r2SCAN predicts that orthorhombic MoMgSeO6 (No. 18) has a high-frequency dielectric constant ε∞ (r2SCAN) of 4.16. r2SCAN predicts that monoclinic Cr2CaO7 (No. 4) has a high-frequency dielectric constant ε∞ (r2SCAN) of 2.69. r2SCAN predicts that GeSiC2 (P3m1) has a high-frequency dielectric constant ε∞ (r2SCAN) of 7.06. r2SCAN gives monoclinic ReCs2N3 (No. 9) a high-frequency dielectric constant ε∞ (r2SCAN) of 4.35. r2SCAN gives monoclinic HgAg2GeSe3S (No. 8) a high-frequency dielectric constant ε∞ (r2SCAN) of 9.80. r2SCAN predicts that monoclinic AgAsS2 (No. 9) has a high-frequency dielectric constant ε∞ (r2SCAN) of 10.32. r2SCAN predicts that rhombohedral MgZrB2O6 (No. 148) has a high-frequency dielectric constant ε∞ (r2SCAN) of 3.39. r2SCAN gives monoclinic Rb2TeSeS (No. 9) a high-frequency dielectric constant ε∞ (r2SCAN) of 5.81. r2SCAN predicts that pyrite-type MgF2 has a high-frequency dielectric constant ε∞ (r2SCAN) of 2.05. In experiments on MgF2 (rutile, P42/mnm), the electronic permittivity is 1.91. r2SCAN predicts that rhombohedral MgLa2SiO6 (No. 148) has a high-frequency dielectric constant ε∞ (r2SCAN) of 4.36. r2SCAN gives hexagonal Lu2O2Se (No. 194) a high-frequency dielectric constant ε∞ (r2SCAN) of 5.27. r2SCAN gives KNaCu6S4 (Cm) a high-frequency dielectric constant ε∞ (r2SCAN) of 7.76. r2SCAN predicts that chalcopyrite GaCuS2 has a high-frequency dielectric constant ε∞ (r2SCAN) of 7.42. Measurements on GaCuS2 (I-42d) find an electronic permittivity of 6.15 (298 K). r2SCAN gives KBiTi2O6 (R3) a high-frequency dielectric constant ε∞ (r2SCAN) of 5.78. r2SCAN gives norbergite-type Al3BO6 a high-frequency dielectric constant ε∞ (r2SCAN) of 3.00. r2SCAN predicts that rhombohedral Pt3Zn2O8 (No. 160) has a high-frequency dielectric constant ε∞ (r2SCAN) of 5.49. r2SCAN gives tetragonal AlMnSi (No. 123) a high-frequency dielectric constant ε∞ (r2SCAN) of 20.77. r2SCAN gives trigonal TlNaSe (No. 156) a high-frequency dielectric constant ε∞ (r2SCAN) of 6.50. r2SCAN gives orthorhombic SnTi3O8 (No. 71) a high-frequency dielectric constant ε∞ (r2SCAN) of 6.09. r2SCAN gives orthorhombic BaNaBr3 (No. 62) a high-frequency dielectric constant ε∞ (r2SCAN) of 3.08. r2SCAN gives orthorhombic BeMg2S3 (No. 44) a high-frequency dielectric constant ε∞ (r2SCAN) of 4.14. r2SCAN gives CdBeTe2 (P-4m2) a high-frequency dielectric constant ε∞ (r2SCAN) of 7.30. r2SCAN gives rhombohedral SbSiTe3 (No. 148) a high-frequency dielectric constant ε∞ (r2SCAN) of 15.13. r2SCAN gives Zr3TiO8 (P21) a high-frequency dielectric constant ε∞ (r2SCAN) of 5.35. r2SCAN predicts that orthorhombic GaLaAs2 (No. 36) has a high-frequency dielectric constant ε∞ (r2SCAN) of 14.91. r2SCAN gives HgBe3Te4 (C2) a high-frequency dielectric constant ε∞ (r2SCAN) of 8.05. r2SCAN gives chalcopyrite BeSiAs2 a high-frequency dielectric constant ε∞ (r2SCAN) of 9.63. r2SCAN gives rhombohedral PtSiS (No. 160) a high-frequency dielectric constant ε∞ (r2SCAN) of 13.67. r2SCAN predicts that tetragonal BeSeO4 (No. 82) has a high-frequency dielectric constant ε∞ (r2SCAN) of 2.68. r2SCAN gives tetragonal ZnB2Se4 (No. 82) a high-frequency dielectric constant ε∞ (r2SCAN) of 7.18. r2SCAN gives rhombohedral GaSiTe (No. 166) a high-frequency dielectric constant ε∞ (r2SCAN) of 9.37. r2SCAN gives tetragonal CdGeN2 (No. 122) a high-frequency dielectric constant ε∞ (r2SCAN) of 6.32.